compound	space group	system	method	remark	result
Bi₃AsSe₆	R3m, No. 160	-	HSE06+D3(BJ)	-	theoretical band-gap energy 0.6 eV
Ga₃AlN₃Sb	Cm, No. 8	-	PET-MAD-S 1.6 (machine-learned potential)	-	G_Hill 67.01 GPa; E_Hill 170.9 GPa; Poisson's ratio (Voigt–Reuss–Hill average) 0.275; polycrystalline longitudinal sound velocity 6.166 km/s; transverse acoustic velocity v_T in polycrystalline form 3.433 km/s; Debye temperature from elastic constants 465.7 K
Cr₅S₄	I4/m, No. 87	-	r²SCAN+rVV10	not the ground state	theoretical band-gap energy 0.0 eV
Cd₃Zn₄Se₇	R3m, No. 160	-	PET-OMat-S (machine-learned potential)	-	lowest Γ-point phonon frequency excluding acoustic modes (imaginary reported as negative) 22.38 cm^-1; κ_l,avg (300 K) 4.540 W m⁻¹ K⁻¹; 300 K lattice thermal conductivity (LTC) transverse to the c axis 4.691 W m⁻¹ K⁻¹; c-axis κ_lat at 300 K 4.239 W m⁻¹ K⁻¹; average lattice thermal conductivity of the isotopically pure crystal at 300 K 4.647 W m⁻¹ K⁻¹
LiLaSTe	P3m1, No. 156	-	HSE06	-	theoretical minimum direct energy gap 3.563 eV
CaCrMnP₂	I4̄m2, No. 119	+3% (100) biaxial strain	PBEsol+DMFT	-	max. long-lived d moment (PM state) 1.638 μ_B; maximum instantaneous local moment of a d shell 2.422 μ_B
TiVC	Cm, No. 8	-	LAK	-	V/N 12 Å³ per atom
Sc3Pt2Ga	Immm	-	r²SCAN	-	V/N 19 Å³ per atom
Mo₃Te₅Se	R3, No. 146	-	rVV10	-	C33 36.68 GPa; C44 11.74 GPa; Poisson's ratio (Voigt–Reuss–Hill average) 0.270
Ge₇Si₃C₄	R3m, No. 160	-	rev-vdW-DF2	-	density of states within about 0.4 eV of the Fermi energy 0.140 states/eV per atom
AgMgSn	I4mm	-	BEEF-vdW	-	enthalpy of formation -0.1 eV per atom
SnSi₅	P3m1, No. 156	-	revTPSS	-	V/N 22 Å³ per atom